* wurtzite GaN, Cd<sub>Ga</sub>–Sn<sub>Ga</sub>, charge +1, spin 1/2, about Cs symmetry, nucleus: Ga with 4 N at 1.93 to 1.95 Å, 1.95 Å from the atom with the most spin, mean of 2 alike: HSE06 ⁶⁹Ga quadrupolar coupling constant C<sub>Q</sub> 15.3 MHz, η 0.03, spin density integrated over the atom's Voronoi cell -0.007 electrons, spin-up minus spin-down s occupation in the atom's PAW sphere -0.005 electrons, net p-electron spin within the atom's projector augmented-wave sphere -0.009 electrons, N<sub>d</sub>↑ − N<sub>d</sub>↓ in the atom's PAW sphere 0.008 electrons